Calculated properties

r2SCAN gives an O atom (bonded to 3 In and 1 Zn; 3.21 Å from the defect) at an O vacancy with one H 4.2 Å away (charge -1; as H on metal; the missing O was bonded to 2 In and 2 Ga; the metals nearest to the vacant site are In at 1.6 Å, Zn at 1.8 Å, Ga at 1.9 Å, Ga at 3.1 Å and Ga at 3.6 Å) in amorphous InGaZnO_x (In/Ga/Zn molar ratio 2/3/1) (remark: such values missed their lab check; a learned potential made the glass; it may ionize in a larger cell; metals trap two of the electrons, and in HSE06 such forms are almost never as stable as charge +1) a ¹⁷O quadrupolar coupling constant C_Q of -1.50 MHz and an asymmetry parameter of the nuclear quadrupole interaction of 0.56.
r²SCAN ΔSCF gives a Zn atom (with a share of the trapped electrons; neighbours O at 1.94, 2.00 and 2.09 Å; nearest metal Ga at 2.40 Å; 4.02 Å from the defect) at interstitial H (charge -1; as a hydroxyl; nearest metals Zn at 2.2 Å, Zn at 2.4 Å, Zn at 2.5 Å, Zn at 2.6 Å and Zn at 2.7 Å) in amorphous oxide of Ga and Zn in the atomic ratio 1:2 (remark: not checked against measurements; a learned potential made the glass; metals trap two of the electrons, and in HSE06 such forms are almost never as stable as charge +1; includes a lasting rearrangement of the glass; without the cell's charged background, about 0.2 eV higher per unit of positive charge) a Zn 2p core-level shift (CLS) from the mean Zn binding energy in the pristine film of -0.44 eV.
r²SCAN+rVV10 predicts that the band of the Si-O stretch of OH bonded to Si (2 modes per cell) at the reacting site before the step O-Ru(EtCp)* + N2H4 → O-Ru(NHNH2)* + EtCpH (earlier: Ru(EtCp)(dmpd) binds at O-H and loses dmpd as Hdmpd; dmpd = 2,4-dimethylpentadienyl) on alpha-cristobalite SiO₂ (101) surface carrying 4.9 × 10¹⁴ single silanols/cm² (computational cell 1.6 nm² in area) (remark: not checked against measurements) has an infrared intensity I⊥ (per cell, field perpendicular to the surface plane) of 120 km/mol.
r²SCAN on HSE06 geometries predicts that a nearest-neighbor V_O–In_Ga pair in beta-gallium oxide (C2/m, monoclinic) (charge +1, spin 1/2, on the Ga site with 4 O at a mean 1.84 Å and the O site with 3 Ga at a mean 1.91 Å, about Cs symmetry, nucleus: Ga with 6 O at 1.92 to 2.08 Å, 3.53 Å from the atom with the most spin, mean of 2 alike) (remark: this charge is never the stable one) has a ⁶⁹Ga quadrupole coupling constant of 12.0 MHz and a site spin magnetisation (Voronoi-cell integration) of 0.003 electrons.
PBEsol + Landauer transport gives substitutional Mn on the Si sublattice at the Σ3 (112)[1-10] symmetric tilt boundary in fluorite CoSi₂ (segregant areal density 2.89 nm^-2) (remark: the same calculation in r2SCAN missed its lab check on pure metals' clean boundaries; what a magnetic solute adds depends strongly on the functional; may not be converged) an excess specific resistance relative to the clean boundary of 0.4 fΩ m², an ASR (area-specific resistance) of 2.01 fΩ m², an electron reflection coefficient R (mean) of 62.1 % and an areal Landauer conductance of 0.3097 ×10¹⁵ S/m².
r2SCAN gives a Ga atom (bonded to 4 O; 2.39 Å from the defect) at interstitial H (charge -1; as a hydroxyl; nearest metals Zn at 2.2 Å, Zn at 2.4 Å, Ga at 2.4 Å, Zn at 2.7 Å and Zn at 2.8 Å) in amorphous InGaZnO_x (In/Ga/Zn molar ratio 1/3/6) (remark: not checked against measurements; a learned potential made the glass; metals trap two of the electrons, and in HSE06 such forms are almost never as stable as charge +1; includes a lasting rearrangement of the glass; without the cell's charged background, about 0.2 eV higher per unit of positive charge; with the core hole its sign may differ) an initial-state Ga 1s core-level binding energy shift relative to the Ga average in the defect-free film of 0.42 eV and a Ga 1s BE shift (initial state only, same atom, defective minus pristine) of 0.33 eV.
ωB97M-V/SMD//B3LYP-D4 predicts that the first intermediate in the aqueous cleavage of the Si-O bond of SiF-O at a bridgehead of the cage Si(OSiH2O)3SiH (a cluster model of SiO2) by HF with H3O⁺ (3 further explicit waters, etchant at 1 mol/L, its parts already together, associative path; at this point: adduct) has a Wiberg bond index (WBI) for the Si-O bond to the departing group of 0.49, a central Si atomic charge (IAO) of 1.95 e and an IAO charge q(O) of the leaving atom of -0.97 e.
r2SCAN gives WC (tungsten carbide) (P-6m2, hexagonal) (WC structure, sheared on the (0001) plane in the [2-1-10] direction, all other stresses zero) an ε⊥ (normal to the slip plane) at shear strain γ = 1.4% of 0.0 %, an ε⊥ (normal to the slip plane) at shear strain γ = 3.5% of 0.0 %, an ε⊥ (normal to the slip plane) at shear strain γ = 7% of 0.2 %, an ε⊥ (normal to the slip plane) at shear strain γ = 10.5% of 0.4 % and an ε⊥ (normal to the slip plane) at shear strain γ = 14% of 0.7 %.
HISS + transition-state theory with r²SCAN prefactors gives low-density a-InGaZnO₄ containing one V_O, ρ = 5.53 g cm⁻³ (simulation cell of 168 atoms, sample ID 4) (remark: a learned potential made the glass; not checked against measurements; corrected for the glass's own relaxation) a log10 diffusion coefficient (cm²/s) of the defect with charge +2 at T = 100 °C of -18.7.
PBE0-D3(BJ)/SMD//B3LYP-D4 gives Ge-O bond breaking by HF₂⁻(aq) in GeO₂ modeled as a Ge(OH)₃-OGe(OH)₃ cluster (1 M etchant, no further explicit water, associative path) (remark: this method missed its lab check; the change with temperature is unreliable; the vibrations don't confirm a saddle; with so few waters the barrier may be far off) a log10 of the pseudo-first-order Eyring rate constant per bond in s⁻¹ at 80 °C and 1 mol/L etchant of 7.6.
r2SCAN predicts that NiAl (nickel monoaluminide) (Pm-3m, cubic) ((110)[001] shear superimposed on a constant hydrostatic tensile stress of 2 GPa, other stress components relaxed, stress and strain relative to the hydrostatic state) (remark: not checked against measurements; in r2SCAN an instability sets in before the peak) has a theoretical shear strength at the first true-stress peak of 17.9 GPa and an engineering shear strain γ at the ideal shear strength of 24.5 %.
PBEsol ΔSCF on r²SCAN+rVV10 geometries gives an N atom (bonded to H and 2 C) of intact adsorbed pyrrole on bare Ge(100), with buckled dimers (p(2×2)) (coverage 0.78 per nm²) (remark: not checked against measurements; less sure, as electrons probably drifted into a level that the hole pulls down) a core-level N 1s binding-energy shift (relative to N bonded to H and 2 C in gaseous pyrrole) of -0.86 eV.
r²SCAN+rVV10//rev-vdW-DF2 gives EtCpH(ads) on Ir(100) (EtCpH: 1-ethylcyclopentadiene) (remark: the same calculation in rev-vdW-DF2 missed its lab check on binding energies) a harmonic free energy of adsorption at 10 Pa and 200 °C of -2.10 eV, a harmonic free energy of adsorption at 10 Pa and 300 °C of -1.79 eV and a harmonic free energy of adsorption at 10 Pa and 400 °C of -1.48 eV.
TASK predicts that C on Si's site near the interface of nitrided SiO2 on the polar faces of 4H-SiC (in a-SiO₂ at a distance of 1.9 Å from interface 2, where the 4H-SiC (000-1) C face meets nitrided SiO₂, at a position bonded to 4 O) (remark: one site in one model; includes a wider rearrangement of the stack; its rebonding leaves an atom further out short of a bond; involves a charge that breaks a bond of the interface's own; not converged with the cell's size; the same calculation in HSE06 missed its lab check) has a position of the 0/-1 charge transition level relative to the valence-band maximum of 4H-SiC of 1.08 eV and a position of the -1/-2 charge transition level relative to the valence-band maximum of 4H-SiC of 1.84 eV.
collision-limit rate theory on ωB97M-V//ωB97X-D3(BJ) predicts that the gas-phase protolysis ScCp2Cl + HI → ScCp2I + HCl (remark: this method missed its lab check on rates; no saddle was found, and the real rate may be far lower) has a log10 rate constant (upper bound, cm3 molecule-1 s-1, 100 °C, high-P limit) of -10.3, a log10 rate constant (upper bound, cm3 molecule-1 s-1, 200 °C, high-P limit) of -10.2, a log10 rate constant (upper bound, cm3 molecule-1 s-1, 300 °C, high-P limit) of -10.1 and a log10 rate constant (upper bound, cm3 molecule-1 s-1, 400 °C, high-P limit) of -10.1.
r²SCAN on HSE06 geometries predicts that a nearest-neighbor Ti_Zr–Si_Zr pair in monoclinic zirconia (P2₁/c, monoclinic) (charge +1, spin 1/2, about C1 symmetry, nucleus: Zr with 7 O at 2.02 to 2.46 Å, 2.12 Å from the atom with the most spin) (remark: a lower, rearranged state exists; the isotropic part is numerically unsure by about 3 MHz; the isotropic part lacks core polarization; in a test radical the isotropic part was over 25% off the all-electron value) has a ⁹¹Zr Fermi contact term A_iso of 10.9 MHz.
PBEsol on r²SCAN geometries predicts that K diffusing by the vacancy mechanism in Re (rhenium) (P6₃/mmc, hexagonal) (Re-site substitutional–vacancy pair, vacancy also on the Re site) (remark: not checked against measurements) has an Em (3D) of 2.44 eV and an E_saddle,max (solute hops) − E_min (solute–vacancy pair) of 2.44 eV.
transition-state theory with Eckart tunneling on CCSD(T)//ωB97X-D3(BJ) gives the gas-phase insertion RhH(CO)4 + SiHCl → Rh(SiH2Cl)(CO)4 (remark: the same calculation in ωB97M-V missed its lab check on rates; may be far slower at low pressure; its basis overbinds saddles with such heavy atoms, so the barrier is probably too low) a log₁₀ of the rate coefficient in cm³ molecule⁻¹ s⁻¹ at 100 °C in the high-pressure limit of -12.3, a log₁₀ of the rate coefficient in cm³ molecule⁻¹ s⁻¹ at 200 °C in the high-pressure limit of -12.7, a log₁₀ of the rate coefficient in cm³ molecule⁻¹ s⁻¹ at 300 °C in the high-pressure limit of -13.0 and a log₁₀ of the rate coefficient in cm³ molecule⁻¹ s⁻¹ at 400 °C in the high-pressure limit of -13.1.
harmonic transition-state theory on r²SCAN+rVV10//rev-vdW-DF2 gives the surface step Ti(N(CH₃)₂)2(NH₃)Cl₂* → Ti(N(CH₃)₂)2(NH₂)Cl₂* + H* on the mixed N/Ti-terminated TiN(100) surface (remark: the same calculation in rev-vdW-DF2 missed its lab check on barriers) a log₁₀ of the forward rate constant kf (s⁻¹) at 200 °C of -0.8, a log₁₀ of the forward rate constant kf (s⁻¹) at 300 °C of 1.4, a log₁₀ of the forward rate constant kf (s⁻¹) at 400 °C of 3.0 and a log10(k_rev/s⁻¹) at 300 °C, per site at unit coverages of 2.6.
r²SCAN+rVV10//rev-vdW-DF2 gives the dissociation of adsorbed AlI₃ into adsorbed AlI₂ and I on Al/Rh-terminated RhAl(110) with 11.9 preadsorbed F atoms per nm² (slab area 1.01 × 10⁻¹⁴ cm² per cell) (remark: the same calculation in rev-vdW-DF2 missed its lab check on clean surfaces' barriers; the surface itself rearranges; the layer rearranges into a lower form than its reference; an adsorbed state may be short-lived; it may split as it lands; the layer has a lower arrangement that the search missed; the saddle has no imaginary mode on a rigid slab; counts from the reactant's rearranged layer; may include a further rebuilding of the surface) a forward activation barrier from the adsorbed reactant of 0.08 eV.
RPBE on r²SCAN+rVV10 geometries gives a ferroelectric o-phase (Pca21) Hf₀.₅Zr₀.₅O₂ (111) layer between two grounded Ru (0001) contacts (6 cation planes thick, ordered alloy, hcp Ru strained to fit the film, abrupt single-domain model, polarization counted from cubic fluorite, with Sc in place of all the outermost cations and 1/2 O removed for each outermost cation at its top interface, at the bottom electrode) (remark: the same calculation in r2SCAN+rVV10 missed its lab check; includes any change in the interface's bonding) a ΔΦB for electrons (P away from electrode − P toward electrode) of -0.16 eV.
HSE06 predicts that a nearest-neighbor C_As–As_Ga pair in GaAs (gallium arsenide) (lowest-energy configuration for each charge state) has a lowest principal value of the defect elastic dipole, q = -1, Fermi energy at the valence-band maximum (expansion positive) of -8.3 eV, a middle eigenvalue of the elastic dipole tensor, charge state -1, EF at the valence band maximum (positive for lattice expansion) of -8.3 eV and a largest eigenvalue of the defect force-dipole tensor at charge -1, with the Fermi level at the valence band edge (positive when the defect expands the lattice) of -6.5 eV.
binary-encounter-Bethe (BEB) theory on G0W0 levels//ωB97X-D3(BJ) gives gaseous SeH(NHMe) (name: hydrido(methylamido)selenium) (remark: not checked against measurements) an E(σ_max) for electron-impact ionization of 67 eV.
HSE06 predicts that O-deficient site (V_O) with added H close to the a-ZrO₂/a-Al₂O₃ interface (5.4 Å deep in a-ZrO₂, measured from interface 1) (remark: one site in one model; its depth differs with its charge) has a net spin polarization N↑ − N↓ in charge state -1 of 0.00 Bohr magnetons, a d(H–Zr), shortest bond of the H atom, q = -1 of 1.984 angstrom and an IAO charge of the H atom, charge state -1 of -0.26 e.